bare Pt(111), ordered monolayer of the phosphonic acid C6H7O3P (R-PO(OH)2 → RPO3* + H2, R = phenyl), 3.75 molecules per nm², 1 per cell by optB88-vdW on rev-vdW-DF2 geometries (remark: not checked against measurements) => reaction energy per molecule relative to the uncoated surface and gas-phase molecules (negative = favorable) -0.31 eV
uncoated rutile-phase TiO$_2$(110), ordered monolayer of the amine C10H6F17N (R-NH2 → RNH2*, R = 1H,1H,2H,2H-perfluorodecyl), coverage 2.61 molecules nm⁻², 1 per surface cell by rev-vdW-DF2 (remark: not checked against measurements; sensitive to the slab's thickness) => reaction energy per molecule relative to the uncoated surface and gas-phase molecules (negative = favorable) -2.03 eV, ΔE$_{rxn}$ per unit area (vs uncoated surface + gas, negative if exothermic) -5.3 eV/nm²
bare Ir(111), ordered monolayer of the thiol C11H24S (R-SH → RS* + ½ H2, R = undecyl), 4.49 molecules per nm², 2 per cell by BEEF-vdW on rev-vdW-DF2 geometries (remark: not checked against measurements; a thicker slab probably binds a little more strongly) => reaction energy per molecule relative to the uncoated surface and gas-phase molecules (negative = favorable) -2.00 eV
bare monoclinic WO3(001), ordered monolayer of the carboxylic acid C7HF5O2 (R-COOH → RCOO* + H*, R = pentafluorophenyl, H* on a surface anion), 1.84 molecules per nm², 1 per cell by optB88-vdW on rev-vdW-DF2 geometries (remark: not checked against measurements; protons moved, so the layer isn't quite the equation's product) => reaction energy per molecule relative to the uncoated surface and gas-phase molecules (negative = favorable) -1.69 eV
bare AlN(10-10), ordered monolayer of the amine C10H6F17N (R-NH2 → RNH2*, R = 1H,1H,2H,2H-perfluorodecyl), 2.16 molecules per nm², 1 per cell by rev-vdW-DF2 (remark: not checked against measurements; protons moved, so the layer isn't quite the equation's product) => reaction energy per molecule relative to the uncoated surface and gas-phase molecules (negative = favorable) -3.31 eV, ΔE$_{rxn}$ per unit area (vs uncoated surface + gas, negative if exothermic) -7.2 eV/nm²
bare Ta(110), ordered monolayer of the amine C4H11N (R-NH2 → RNH2*, R = butyl), 4.35 molecules per nm², 1 per cell by rev-vdW-DF2 (remark: not checked against measurements) => reaction energy per molecule relative to the uncoated surface and gas-phase molecules (negative = favorable) -1.27 eV, ΔE$_{rxn}$ per unit area (vs uncoated surface + gas, negative if exothermic) -5.5 eV/nm², work function of the unfunctionalized surface 5.03 eV
bare wurtzite ZnO(10-10), ordered monolayer of the alcohol C4H10O (R-OH → RO* + H*, R = butyl, H* on a surface anion), 2.98 molecules per nm², 1 per cell by BEEF-vdW on rev-vdW-DF2 geometries (remark: not checked against measurements) => reaction energy per molecule relative to the uncoated surface and gas-phase molecules (negative = favorable) -1.26 eV
clean Ni(111), ordered monolayer of the alkyne C10H18 (R-C≡CH → RCC* + ½ H2, R = octyl), coverage 4.81 molecules nm⁻², 1 per surface cell by rev-vdW-DF2 (remark: not checked against measurements) => reaction energy per molecule relative to the uncoated surface and gas-phase molecules (negative = favorable) -2.47 eV, ΔE$_{rxn}$ per unit area (vs uncoated surface + gas, negative if exothermic) -11.9 eV/nm², work function of the unfunctionalized surface 5.36 eV